Computed values

| Compound | Symmetry | Case | Functional | Remark | Result |
|---|---|---|---|---|---|
| WMo | R-3m | at 3 GPa | LDA | doubtful: the k-mesh, or the interpolation on it, may be too coarse | density of states within about 0.2 eV of the Fermi level 0.782 states/eV per atom; mean Fermi velocity 6.852 10⁵ m/s |
| FeCoO<sub>4</sub> | - | two-dimensional crystal, under an in-plane biaxial strain of +2% | LDA | - | density of states within about 0.2 eV of the Fermi level 0.793 states/eV per atom; largest spin moment on one atom 1.683 μB; mean in-plane stress, positive in tension 2.725 N/m |
| TiMoCoAl | Pmmm | +3% biaxial strain in the (010) plane | r2SCAN+rVV10 | - | density of states within about 0.2 eV of the Fermi level 1.074 states/eV per atom; mean Fermi velocity 3.082 10⁵ m/s; energy relative to the unstrained cell 21.79 meV/atom; mean in-plane stress, positive in tension 8.153 GPa |
| orthorhombic SrTaP<sub>2</sub>Cl | Ima2, No. 46 | (001)-plane biaxial strain: +3.6%, cell clamped out of plane | GGA-PBEsol | doubtful | density of states within about 0.2 eV of the Fermi level 0.158 states/eV per atom |
| Ag2BiPO6 | R3 | - | LDA | doubtful: the average over energy may be far from the value at the Fermi level itself, and can even change the other way | density of states within about 0.2 eV of the Fermi level 0.184 states/eV per atom |
| orthorhombic Li<sub>2</sub>ScTa | Pmm2, No. 25 | uniaxially strained by +0.75% along [100] | GGA-PBE | doubtful: the average over energy may be far from the value at the Fermi level itself, and can even change the other way | density of states within about 0.2 eV of the Fermi level 0.739 states/eV per atom |
| rhombohedral Ge<sub>2</sub>C<sub>3</sub> | R3m, No. 160 | biaxial ε<sub>∥</sub> = -1.5%, (0001) plane | LDA | - | density of states within about 0.2 eV of the Fermi level 0.123 states/eV per atom |
| monoclinic HfZrN<sub>2</sub> | C2/m, No. 12 | - | r²SCAN | - | density of states within about 0.2 eV of the Fermi level 0.241 states/eV per atom |